Computed values

At the r²SCAN level, tetragonal Co2LuGe2 (I4/mmm, tetragonal) shows an a-axis length of 3.878 angstrom and a c of 9.988 angstrom.

According to r²SCAN, Se substituting for Te (site 4 of 4) in triclinic Zn3HgTe4 (P1, triclinic) (1 in every 16 substituted) has an a-axis length of 4.373 angstrom, a unit cell dimension b of 7.598 angstrom, a c of 7.597 angstrom, an average distance from the impurity site to the 4 nearest atoms of 2.565 angstrom and a relative variation of the volume per atom of -1.251 %.